Computed values

crystal	space group	case	functional	remark	γ<sub>surf</sub> [J m⁻²]
TiTa	P4/nmm, no. 129	(100) facet, slab thickness = 11.4 Å	DFT-LDA	doubtful: it includes the strain energy of another functional's geometry	2.28
HfNb<sub>2</sub>MoC<sub>4</sub>	C2/m, no. 12	(010) facet, slab thickness = 7.9 Å	MACE-MPA-0 (machine-learned potential)	-	2.53
CsO	Cmce	(110) surface, 13.3 Å film	DFT-LDA	doubtful: it includes the strain energy of another functional's geometry	0.36
MgLaNi<sub>2</sub>P<sub>2</sub>	P-3m1, no. 164	(11-20) facet, slab thickness = 7.9 Å	r2SCAN meta-GGA	-	1.16